(115)-oriented Sn4AgPd15 surface (space group P4/mmm) by DFT-r2SCAN => H2O adsorption energy ΔE_ads in the molecular state from r2SCAN -0.38 eV
Nb3Si2 (space group P4/mbm), (211) surface by DFT-r2SCAN => H2O adsorption energy ΔE_ads in the molecular state from r2SCAN -1.18 eV